Computed values

With r²SCAN, we obtain for BiAuPd₆Ba₂ [R3̄] an elastic constant (C15) of 4.0 GPa.
Calculations on RhMnCuSe₄ [Imma] with r²SCAN yield an electrons per atom (filled shells, Cu 3d) of 9.7, a band centre from the Fermi level (filled shells, Cu 3d) of -2.48 eV, an electrons per atom (filled shells, Mn 3d) of 5.3, a band centre from the Fermi level (filled shells, Mn 3d) of -3.55 eV, an electrons per atom (filled shells, Rh 4d) of 8.0 and a band centre from the Fermi level (filled shells, Rh 4d) of -2.67 eV.
Calculations on NaSn₂As₃O₁₂ [R3̄c] with r²SCAN yield a bulk modulus of 100 GPa.
With r2SCAN+U, we obtain for PuFeLiO₆ [P4₂nm] a mean Bader basin volume (Li) of 2.9 Å³, a mean Bader basin volume (Fe) of 7.1 Å³, a mean Bader basin volume (Pu) of 13.1 Å³ and a mean Bader basin volume (O) of 13.3 Å³.
Calculations on Sn₄Au₄ZrHf₂ [I4̄2m] with r²SCAN yield a bulk modulus of 105 GPa.
Calculations on Ga₂Au₆BaGe₂ [P1̄] with r²SCAN yield a states at the Fermi level of 0.33 per eV per atom.
With r2SCAN+U, we obtain for Ga₂CoF₉ [C2/m] a hole mass (along b) of 3.1 m_e.
With r²SCAN, we obtain for Pd₃Ca [R3̄m] an absorption of a small sphere in water (400 to 700 nm) of 21 μm²/μm³ and an absorption of a small sphere in water (700 to 1350 nm) of 4.8 μm²/μm³.
With r²SCAN, we obtain for ZnRu₂Nb [P4/mmm] a bulk modulus of 232 GPa.
Calculations on WHfBaN₄ [P2₁/m] with r²SCAN yield an elastic constant (C44) of 8.8 GPa, an elastic constant (C55) of 24.9 GPa, an elastic constant (C66) of 15.8 GPa, an elastic constant (C15) of -20.7 GPa, an elastic constant (C25) of -5.6 GPa and an elastic constant (C35) of -12.6 GPa.
Calculations on TiCuBi₂O₆ [P2₁/c] with r2SCAN+U yield a net moment of 0.00 μB per atom.
Calculations on IrRbCl₆ [R3̄m] with r2SCAN+rVV10 yield an electron density of states mass of 12 m_e, an effective density of conduction states at 300 K of 1.1e+21 per cm³, a distance to the next conduction band of its spin of 0.00 eV, a hole mass of 34 m_e, a hole density of states mass of 22 m_e and an effective density of valence states at 300 K of 2.5e+21 per cm³.